When rhombohedral CsRb(N₃)₂ [#166] is calculated with HSE, the calculated band gap is 5.03 eV.